Computed values

[r²SCAN] TiV₅ in C2/m, (110) surface plane: E_surf = 2.4 J/m²
[r²SCAN] ScAu₈ in I4/mmm, (110) surface plane: E_surf = 0.9 J/m²
[r2SCAN+rVV10] Sn₃S₄ in C2/m, (001) surface plane: E_surf = 0.2 J/m²
[r²SCAN] Li₆Sn₂O₇ in P1̄, (001) surface plane: E_surf = 0.6 J/m²
[r²SCAN] La₁₂Ni₆Pb in Im3̄, (111) surface plane, ISPIN = 1: E_surf = 0.8 J/m²
[r2SCAN+rVV10] Th₂Cu₂Sn in P4/mbm, (211) surface plane: E_surf = 1.4 J/m²
[r²SCAN] CsKTe₃ in Cmc2₁, (110) surface plane: E_surf = 0.2 J/m²
[r²SCAN] GdGaSn2 in P4/mmm, (111) surface: E_surf = 0.6 J/m²
[r²SCAN] ZrCrMn in Pm, (010) surface plane: E_surf = 1.9 J/m²
[r2SCAN+rVV10] AgCdAlTe₃ in Cc, (111) surface plane: E_surf = 0.5 J/m²
[r²SCAN] MnFe₄Ga in P1̄, (102̄) surface plane: E_surf = 2.0 J/m²
[r²SCAN] Ti₄ZnSi₇ in I4̄m2, (118) surface plane: E_surf = 1.7 J/m²
[r²SCAN] LiCN in Pnma, (010) surface: E_surf = 0.2 J/m²
[r²SCAN] CaPrNi₂O₆ in Pmn2₁, (100) surface plane: E_surf = 1.4 J/m²
[GGA-PBEsol] Y₁₂Ni₆Pb in Im3̄, (110) surface plane, ISPIN = 1: E_surf = 1.2 J/m²
[r²SCAN] Hg₃ZnTe₄ in I4̄2m, (101) surface plane: E_surf = 0.2 J/m²
[r2SCAN+rVV10] Ca₄SnS₅ in I4/mmm, (112) surface plane: E_surf = 0.6 J/m²